Computed values

DFT-r2SCAN predicts that a Ga dopant on a Ru site in tetragonal Ru<sub>2</sub>Al<sub>3</sub> in I4/mmm has a magnetic moment of Ga of 0 μB, a relaxation volume of 4.3 Å³, a shortest Ga-Al distance of 2.66 Å and a shortest Ga-Ru distance of 2.75 Å.